crystal; theory; remark; thermochemical reaction threshold ΔE(0 K) [eV]
gas-phase electron-impact dissociative ionization NI + e⁻ → N⁺ + I + 2e⁻; CCSD(T)//ωB97X-D3(BJ); not checked against measurements; 16.03